Calculated properties

According to DFT-PBE, HfZrSi2 in P21/m has a ΔH_f of -0.88 eV atom⁻¹.

According to revTPSS, triclinic Na6AsPS4Se4 in P1 (remark: doubtful: it includes the strain energy of another functional's geometry) has a ΔH_f of -0.83 eV atom⁻¹.

According to r²SCAN+D3(BJ)-ATM, a sheet of Ga2TeSe in R3m (1 layer) has a ΔH_f of -0.48 eV atom⁻¹.

According to DFT (LDA), monoclinic MnPSe3 in C2/m (remark: doubtful: it includes the strain energy of another functional's geometry) has a ΔH_f of -0.19 eV atom⁻¹.

According to r²SCAN+D4, monoclinic ordered In0.75Ga0.25Se in Pm (remark: doubtful: it includes the strain energy of another functional's geometry) has a ΔH_f of -0.65 eV atom⁻¹.

At the r²SCAN+D4 level, monoclinic In2Ga2Te2SeS in Cm (remark: doubtful: it includes the strain energy of another functional's geometry) shows a ΔH_f of -0.53 eV atom⁻¹.

At the revTPSS level, orthorhombic ordered In0.5Ga0.5As in Amm2 (remark: doubtful: it includes the strain energy of another functional's geometry) shows a ΔH_f of -0.22 eV atom⁻¹.

According to DFT (LDA), monoclinic CdZn5Te2SSe3 in Cm has a ΔH_f of -0.56 eV atom⁻¹.